| crystal | case | method | remark | result |
|---|---|---|---|---|
| aqueous cleavage of the Si-O bond of Si(CH3)(OH)2-OH (a cluster model of a low-k organosilicate) by OH⁻ | plus 3 explicit H2O, etchant conc. 1 M, proceeding associatively | PBE0-D3(BJ)/SMD//B3LYP-D4 | this method missed its lab check | activation free energy at 25 °C (largest rise from the reactants or any earlier minimum) 54.5 kJ/mol; log10 of the pseudo-first-order Eyring rate constant per bond in s⁻¹ at 25 °C and 1 mol/L etchant 3.3 |
| the aqueous cleavage of the Si-C bond of Si(OH)3-CH3 (a cluster model of a low-k organosilicate) by HF | 6 further explicit waters, etchant at 1 mol/L, a second alternative to the lowest path found, dissociative path | ωB97M-V/C-PCM//B3LYP-D4 | this method missed its lab check; rough, as a constrained structure stands in for a saddle | activation free energy at 25 °C (largest rise from the reactants or any earlier minimum) 183.0 kJ/mol |
| aqueous In-O scission with H2O2 as the etching species (no O-O cleavage, In(OH)F(H2O)-OIn(OH)2(H2O) cluster for In2O3) | 3 additional explicit water molecules, 1 M etchant, pathway in which the metal first binds the incoming group | PBE0-D3(BJ)/SMD//B3LYP-D4 | this method missed its lab check; the metal has fewer neighbors than in many solids, so may react far more easily than its film; the metal may hold too few waters; ωB97M-V's barriers on metals are below measured ones; forms with a further bridge, which can be much lower, were left out | ΔG‡ at 25 °C (maximum rise in G from the reactants or any prior on- or off-path minimum) 37.6 kJ/mol; log10 of the pseudo-first-order Eyring rate constant per bond in s⁻¹ at 25 °C and 1 mol/L etchant 6.2 |
| aqueous H2O2 + HF oxidation of the Si–H bond of Si(OH)3-H | cluster + 3 explicit waters, 1 mol dm⁻³ etchant as a preassociated complex, competing non-lowest path, multistep oxidation | LC-ωPBE-D3(BJ)/SMD//B3LYP-D4 | this method missed its lab check; a structure keeps a stray imaginary mode | activation free energy at 25 °C (largest rise from the reactants or any earlier minimum) 138.5 kJ/mol |
| the aqueous cleavage of the Ge-O bond of GeH(SiH3)2-OH (a cluster model of SiGe) by HF with H3O⁺ | 3 further explicit waters, etchant at 1 mol/L, its parts already together, associative path | LC-ωPBE-D3(BJ)/SMD//B3LYP-D4 | this method missed its lab check; rough, as its top isn't a saddle | activation free energy at 25 °C (largest rise from the reactants or any earlier minimum) 14.7 kJ/mol; decadic logarithm of the Eyring–Polanyi rate per bond in s⁻¹ at 25 °C with the pre-formed etchant complex at 1 mol dm⁻³ 10.2 |
| H3O⁺-assisted cleavage of the Ge–Si bond by HF in water for the GeH3-SiH3 cluster model of SiGe | adduct-free direct pathway, 1 M etchant as a preformed complex, 3 added explicit waters | ωB97M-V/SMD//B3LYP-D4 | this method missed its lab check; ωB97M-V's barriers for Ge and SiGe are far above those from measured etch rates | activation free energy at 25 °C (largest rise from the reactants or any earlier minimum) 190.7 kJ/mol; decadic logarithm of the Eyring–Polanyi rate per bond in s⁻¹ at 25 °C with the pre-formed etchant complex at 1 mol dm⁻³ -20.6 |
| the aqueous cleavage of the Sn-O bond of Sn(OH)3-OIn(OH)2(H2O) (a cluster model of an oxide of In, Ga, Zn or Sn, such as IGZO or ITO) by H3PO4 | 3 further explicit waters, etchant at 1 mol/L, a path on which the metal first binds the new group | LC-ωPBE-D3(BJ)/SMD//B3LYP-D4 | this method missed its lab check; the metal has fewer neighbors than in many solids, so may react far more easily than its film; the metal may hold too few waters; ωB97M-V's barriers on metals are below measured ones; forms with a further bridge, which can be much lower, were left out | ΔG‡ at 25 °C (maximum rise in G from the reactants or any prior on- or off-path minimum) 62.5 kJ/mol; log10 of the pseudo-first-order Eyring rate constant per bond in s⁻¹ at 25 °C and 1 mol/L etchant 1.9 |
| the aqueous cleavage of the Ge-Ge bond of Ge(OH)-Ge at a corner of a ten-atom cage cut from germanium and capped with H, as on a (111) face (a cluster model of germanium) by OH⁻ | 3 further explicit waters, etchant at 1 mol/L, direct path with no adduct | LC-ωPBE-D3(BJ)/SMD//B3LYP-D4 | this method missed its lab check; ωB97M-V's barriers for Ge and SiGe are far above those from measured etch rates | activation free energy at 25 °C (largest rise from the reactants or any earlier minimum) 106.0 kJ/mol; log10 of the pseudo-first-order Eyring rate constant per bond in s⁻¹ at 25 °C and 1 mol/L etchant -5.8 |
| aqueous-phase attack of the HF2⁻ ion that cleaves the Si–N bond of SiF3-NHSiH3 (a cluster representing silicon nitride) | 4 additional explicit water molecules, 1 M etchant, associative pathway, not the lowest path found | ωB97M-V/SMD//B3LYP-D4 | this method missed its lab check; ωB97M-V's Si-N barriers are far below those from measured etch rates | activation free energy at 25 °C (largest rise from the reactants or any earlier minimum) 32.2 kJ/mol |
| hydrolysis of the Si–N bond in the silicon nitride cluster model Si(NH2)2(OH)-NHSiH3 by water in aqueous solution | no further explicit waters, etchant at 1 mol/L, associative path | LC-ωPBE-D3(BJ)/SMD//B3LYP-D4 | this method missed its lab check; probably overstates the barrier, as another protonated group would leave first; ωB97M-V's Si-N barriers are far below those from measured etch rates | activation free energy at 25 °C (largest rise from the reactants or any earlier minimum) 97.3 kJ/mol; per-bond log10 TST rate (rate in s⁻¹) in water alone at T = 25 °C -4.2 |
| aqueous cleavage of the Si-O bond of Si(SiH3)3-OH (a cluster model of silicon) by water (helped by H3PO4) | 3 additional explicit water molecules, 1 M etchant, direct pathway without adduct formation | PBE0-D3(BJ)/SMD//B3LYP-D4 | this method missed its lab check | activation free energy at 25 °C (largest rise from the reactants or any earlier minimum) 77.5 kJ/mol; log10 of the pseudo-first-order Eyring rate constant per bond in s⁻¹ at 25 °C and 1 mol/L etchant -0.8 |
| the aqueous cleavage of the Si-O bond of Si(C(CH3)3)(OH)2-OSiH3 (a cluster model of a low-k film or a silane's monolayer) by acid hydrolysis with H3O⁺ | 3 further explicit waters, etchant at 1 mol/L, associative path | ωB97M-V/C-PCM//B3LYP-D4 | this method missed its lab check; probably too high, as the hydronium must stay beside the bond | activation free energy at 25 °C (largest rise from the reactants or any earlier minimum) 108.1 kJ/mol; log10 of the pseudo-first-order Eyring rate constant per bond in s⁻¹ at 25 °C and 1 mol/L etchant -6.1 |
| the aqueous cleavage of the Si-H bond of SiH(CH3)2-H (a cluster model of hydrogen-rich SiC or SiCO) by water | 3 further explicit waters, in pure water, direct path with no adduct | PBE0-D3(BJ)/SMD//B3LYP-D4 | this method missed its lab check | activation free energy at 25 °C (largest rise from the reactants or any earlier minimum) 139.3 kJ/mol; per-bond log10 TST rate (rate in s⁻¹) in water alone at T = 25 °C -11.6 |
| B-O bond breaking by aqueous H3PO4 etchant in a B(OH)2-OSi(OH)3 cluster model of BSG (borosilicate glass) | plus 6 explicit H2O, etchant conc. 1 M, proceeding associatively | PBE0-D3(BJ)/SMD//B3LYP-D4 | this method missed its lab check | activation free energy at 25 °C (largest rise from the reactants or any earlier minimum) 55.8 kJ/mol; log10 of the pseudo-first-order Eyring rate constant per bond in s⁻¹ at 25 °C and 1 mol/L etchant 3.0 |
| the aqueous cleavage of the Cd-Se bond of Cd(OH)(H2O)2-SeH (a cluster model of CdSe) by acid hydrolysis with H3O⁺ | 3 further explicit waters, etchant at 1 mol/L, hydrolysis | ωB97M-V/SMD//B3LYP-D4 | this method missed its lab check; a structure keeps a stray imaginary mode; the metal has fewer neighbors than in many solids, so may react far more easily than its film; the metal may hold too few waters; ωB97M-V's barriers on metals are below measured ones | activation free energy at 25 °C (largest rise from the reactants or any earlier minimum) 48.8 kJ/mol; log10 of the pseudo-first-order Eyring rate constant per bond in s⁻¹ at 25 °C and 1 mol/L etchant 4.2 |
| acid hydrolysis of the Al–O bond in the Al2O3 cluster model AlCl2(H2O)-OAl(OH)2(H2O) by aqueous H3O⁺ | reactants plus 3 explicit H2O, etchant conc. 1 M, hydrolysis route | r²SCAN-D4/SMD//B3LYP-D4 | this method missed its lab check; the metal has fewer neighbors than in many solids, so may react far more easily than its film; the metal may hold too few waters; ωB97M-V's barriers on metals are below measured ones; forms with a further bridge, which can be much lower, were left out | activation free energy at 25 °C (largest rise from the reactants or any earlier minimum) 31.7 kJ/mol; log10 of the pseudo-first-order Eyring rate constant per bond in s⁻¹ at 25 °C and 1 mol/L etchant 7.2 |